HSE06 + one-dimensional multiphonon theory predicts that a substitutional arsenic atom paired with a monovacancy (As_Si–V_Si) in diamond cubic Si (total magnetic moment 0 μB for q = +1 and 1 μB for q = 0) (remark: such values missed their lab check badly, and real capture can be far faster) has a hole trapping cross-section at 300 K, direct multiphonon mechanism, trap charge 0 before capture of 2.8e-14 cm², a hole trapping cross-section at 150 K, direct multiphonon mechanism, trap charge 0 before capture of 3.6e-14 cm², a hole trapping cross-section at 450 K, direct multiphonon mechanism, trap charge 0 before capture of 2.2e-14 cm², a Cp (300 K, direct multiphonon capture, defect charge q = 0 before capture) of 4.3e-07 cm³/s and a thermal activation energy of σp near 300 K, hole capture by the defect in charge state 0 of -0.01 eV.